First-principles data

[HSE06] wurtzite GaN (space group P63mc), Mn on Ga's site next to interstitial Be, charge +2, spin 2, about Cs symmetry, nucleus: Ga with 4 N at 1.93 to 1.97 Å, 3.2 Å from the atom with the most spin, mean of 2 alike: ⁶⁹Ga quadrupolar coupling constant C_Q = 8.65 MHz, η = 0.80, N↑ − N↓ in the atom's Voronoi cell = 0.009 electrons, s-orbital spin population in the atom's PAW sphere = 0.004 electrons, l = 1 component of the spin population in the atom's PAW sphere = 0.007 electrons
[PBEsol on HSE06 geometries] beta-Ga2O3 (space group C2/m), Ca on Ga's site, charge 0, spin 1/2, on the Ga site with 6 O at a mean 2.00 Å, about C1 symmetry, nucleus: Ga with 6 O at 1.94 to 2.08 Å, 4.41 Å from the atom with the most spin: ⁶⁹Ga quadrupolar coupling constant C_Q = 11.4 MHz, N↑ − N↓ in the atom's Voronoi cell = 0.000 electrons